Computed values

compound, system, functional, remark, C_Q(¹⁷O) [MHz]
amorphous InGaZnO4 of low density (5.53 g/cm³), "O atom (bonded to 1 In, 1 Ga and 2 Zn; 3.79 Å from the defect) at interstitial H (charge -1; as a hydroxyl; nearest metals Ga at 2.3 Å, Zn at 2.4 Å, Zn at 2.7 Å, Ga at 2.8 Å and In at 2.9 Å)", HSE06 on r2SCAN geometries, "such values missed their lab check; a learned potential made the glass; metals trap two of the electrons, and in HSE06 such forms are almost never as stable as charge +1", 2.73